Calculated properties

We ran r2SCAN on ScLa3O6 in Cmc2_1 and found that its elastic constant (C44) is 37.8 GPa, its elastic constant (C55) is 38.7 GPa and its elastic constant (C66) is 37.4 GPa.